Calculated properties

Crystal, Space group, Case, Functional, Remark, Surface energy [J m⁻²]
TiTa3Si2, Cmmm, (111) surface, r2SCAN, -, 2.6
Sc15VFeRu8Pt7(0001) slab, "R3m, No. 160", -, r2SCAN, -, 2.0
Ta3BeB5(106) slab, "Amm2, No. 38", -, r2SCAN, -, 2.2
Pr3Ta3N8(001) slab, "P21/c, No. 14", -, r2SCAN, -, 1.2
Hf3Ir2CuInSb2(130) slab, "Imm2, No. 44", -, r2SCAN, -, 1.9
LaGa6(011) slab, "Cmcm, No. 63", -, r2SCAN, -, 0.8
Ca11Al14O32(110) slab, "C2, No. 5", -, r2SCAN, -, 1.3
KW3Te3(203) slab, "Pnma, No. 62", -, r2SCAN+rVV10, -, 0.3
AgGaSe2(112) slab, "P-4m2, No. 115", -, r2SCAN+rVV10, -, 0.4
Sr2RuTaO6, P21/c, (110) surface, r2SCAN, may be polar, 1.4
La3AgSnS7, P63, (11-22) surface, r2SCAN, -, 0.7
CdZnIn4Se4S4(100) slab, "F-43m, No. 216", -, r2SCAN, may be polar, 0.6
TaW2Mo(40-1) slab, "C2/m, No. 12", -, r2SCAN, -, 3.3
Nb2AuN(150) slab, "Cmcm, No. 63", -, PBEsol, -, 1.9
ScMn2Fe4In2Sn4, Cmmm, (001) surface, r2SCAN, -, 1.1
CuO, P-1, (001) surface, r2SCAN+U+rVV10, may be polar, 1.4
rhombohedral LaCuO3(10-17) slab, -, -, r2SCAN, may be polar, 1.4
Nd2CuInS5(100) slab, "Pnma, No. 62", -, r2SCAN, may be polar, 0.9
Mg2SiO4(211) slab, "Fd-3m, No. 227", -, r2SCAN, -, 1.8
Ru4Zn2Si3, I4/mmm, (001) surface, r2SCAN, -, 1.0
NaYS2, R-3m, (10-17) surface, r2SCAN+rVV10, -, 0.7
Ta12As9S8(0001) slab, "R3m, No. 160", -, r2SCAN, -, 0.2
Ca8Ga12O25(O2), "Cmm2, No. 35", (221) surface plane, r2SCAN, perhaps lowered by a distortion, 1.2
Pt5Si3(011) slab, "Pbam, No. 55", -, r2SCAN, perhaps lowered by a distortion, 1.2
pyrochlore Y2Ge2O7(211) slab, -, -, PBEsol, -, 1.7
InAl3P4(210) slab, "Pmn21, No. 31", -, r2SCAN, -, 0.8
Al12C5S8, I-4, (101) surface, r2SCAN+rVV10, -, 1.6
Pd2IrAsTe2, Pnma, (001) surface, r2SCAN, -, 0.4
ScHfSi, P4/nmm, (001) surface, r2SCAN, -, 1.1
Cu(HSO4)2(010) slab, "P21/c, No. 14", -, r2SCAN+U+rVV10, -, 0.4
HfZr2S(101) slab, "P42/n, No. 86", -, r2SCAN, -, 1.6
W3BC(023) slab, "Cmcm, No. 63", -, r2SCAN, -, 2.8